DFT results

Compound & System & Method & Remark & Metastable transition level above valence band (+1/0) [eV] \\
\hline
m-hafnium(IV) oxide & Ba on the Hf site neighboring a Li interstitial & r2SCAN & the host may rearrange around Ba_Hf–Li_i(+1) & 0.52 \\